With transition-state theory with Eckart tunneling on PBE0-D3(BJ)//ωB97X-D3(BJ), we obtain for the gas-phase ligand exchange AlH(CH3)2 + SiH2Cl2 → AlH(CH3)Cl + SiH2ClCH3 (remark: not checked against measurements) a log₁₀ of the second-order rate constant (cm³ molecule⁻¹ s⁻¹) in the infinite-pressure limit at 100 °C of -23.5, a log₁₀ of the second-order rate constant (cm³ molecule⁻¹ s⁻¹) in the infinite-pressure limit at 200 °C of -21.8, a log₁₀ of the second-order rate constant (cm³ molecule⁻¹ s⁻¹) in the infinite-pressure limit at 300 °C of -20.6 and a log₁₀ of the second-order rate constant (cm³ molecule⁻¹ s⁻¹) in the infinite-pressure limit at 400 °C of -19.7. With transition-state theory with Eckart tunneling on ωB97M-V//ωB97X-D3(BJ), we obtain for the gas-phase reaction Hf(CH3)2Cp2 + Si(OH)2(OSiH3)2 → Hf(OSi(OH)(OSiH3)2)(CH3)Cp2 + CH4 (second reactant: a molecular model of a geminal silanol; surface modeled: silica) (remark: not checked against measurements) a log₁₀ of the second-order rate constant (cm³ molecule⁻¹ s⁻¹) in the infinite-pressure limit at 100 °C of -18.7, a log₁₀ of the second-order rate constant (cm³ molecule⁻¹ s⁻¹) in the infinite-pressure limit at 200 °C of -18.6, a log₁₀ of the second-order rate constant (cm³ molecule⁻¹ s⁻¹) in the infinite-pressure limit at 300 °C of -18.6 and a log₁₀ of the second-order rate constant (cm³ molecule⁻¹ s⁻¹) in the infinite-pressure limit at 400 °C of -18.5. With transition-state theory with Eckart tunneling on r2SCAN-D4//ωB97X-D3(BJ), we obtain for SiH2Cl2 + Si2Cl6 → SiHCl2SiCl3 + SiHCl3 (silylation, gas phase) (remark: not checked against measurements) a log₁₀ of the second-order rate constant (cm³ molecule⁻¹ s⁻¹) in the infinite-pressure limit at 100 °C of -52.2, a log₁₀ of the second-order rate constant (cm³ molecule⁻¹ s⁻¹) in the infinite-pressure limit at 200 °C of -44.4, a log₁₀ of the second-order rate constant (cm³ molecule⁻¹ s⁻¹) in the infinite-pressure limit at 300 °C of -39.3 and a log₁₀ of the second-order rate constant (cm³ molecule⁻¹ s⁻¹) in the infinite-pressure limit at 400 °C of -35.7. Calculations on the ligand redistribution SiHCl3(g) + SiH2Cl2(g) → SiCl4(g) + SiH3Cl(g) with transition-state theory with Eckart tunneling on CCSD(T)//ωB97X-D3(BJ) (remark: not checked against measurements) yield a log₁₀ of the second-order rate constant (cm³ molecule⁻¹ s⁻¹) in the infinite-pressure limit at 100 °C of -42.5, a log₁₀ of the second-order rate constant (cm³ molecule⁻¹ s⁻¹) in the infinite-pressure limit at 200 °C of -36.6, a log₁₀ of the second-order rate constant (cm³ molecule⁻¹ s⁻¹) in the infinite-pressure limit at 300 °C of -32.7 and a log₁₀ of the second-order rate constant (cm³ molecule⁻¹ s⁻¹) in the infinite-pressure limit at 400 °C of -30.0.